DFT results

Ba$_2$TaSnO$_6$ [P4/mmm] was studied in SCAN, where its electronic DOS in a window of about ±0.4 eV centered on the Fermi energy equals 0.142 states/eV per atom. Within PBE, PdIrCo$_2$Si$_4$ [Pm] (SL with (m, n) = (1, 1)) is found to have an electronic DOS in a window of about ±0.4 eV centered on the Fermi energy of 0.371 states/eV per atom. Within PBEsol, VWGe2Si2 [Cmmm] is found to have an electronic DOS in a window of about ±0.4 eV centered on the Fermi energy of 0.344 states/eV per atom. Within PBE, PtAu [P4/nmm] (SL with (m, n) = (2, 2)) (remark: doubtful) is found to have an electronic DOS in a window of about ±0.4 eV centered on the Fermi energy of 0.823 states/eV per atom. WN [P6$_3$/mmc] was studied in r²SCAN, where its electronic DOS in a window of about ±0.4 eV centered on the Fermi energy equals 0.304 states/eV per atom. ordered Sr$_{0.5}$Ca$_{0.5}$FeO$_2$ [P4/mmm] (SL with (m, n) = (1, 1)) was studied in r²SCAN, where its electronic DOS in a window of about ±0.4 eV centered on the Fermi energy equals 0.310 states/eV per atom, its spin polarization ratio near the Fermi energy equals -63.76 % and its max. atomic spin moment m$_s$ equals 3.275 μB. Within LDA, GaZnSb [F-43m] is found to have an electronic DOS in a window of about ±0.4 eV centered on the Fermi energy of 0.289 states/eV per atom. Ni3Sn2BiSb [Pm] (2 + 2 superlattice) was studied in r²SCAN, where its electronic DOS in a window of about ±0.4 eV centered on the Fermi energy equals 0.409 states/eV per atom.